Simulation summary

At the HSE06-D3(BJ)//r2SCAN+rVV10 level, the reaction N-SiH(NMe2)2* + NH2 → N-SiH(NH2)(NMe2)* + NMe2 (ligand's substitution by a radical; following N-H* + SiH(NMe2)3 → N-SiH(NMe2)2* + HNMe2; the grafted Si is bonded to one NH of the surface) on (0001) surface of β-Si₃N₄ covered by 6.0 NH₂ and 6.0 NH per nm² (1.50 nm² supercell) (remark: not checked against measurements; an electron probably moves on adsorption; the surface has already gained unpaired spins) shows an energy of adsorption before reaction, with negative values for bound states of -0.41 eV. According to RPBE//r2SCAN+rVV10, the reaction O-Ni(dmap)* + H2O → O-Ni(OH)* + Hdmap (co-reactant's ligand exchange; following O-H* + Ni(dmap)2 → O-Ni(dmap)* + Hdmap; the grafted Ni is bonded to one O of the surface; dmap = 1-dimethylamino-2-propoxo) on hydroxylated (101) surface of α-cristobalite SiO₂, 4.9 OH nm⁻², all single silanols (1.63 nm² supercell) (remark: not checked against measurements; the reference surface isn't in its lowest form; the reference surface relaxed to a lower form) has an energy of adsorption before reaction, with negative values for bound states of -0.35 eV, an E(separated products) − E(separated reactants) of 0.41 eV, a reaction energy from separated reactants to adsorbed products, before desorption of 0.27 eV and a ΔE_des of the gaseous product of 0.14 eV.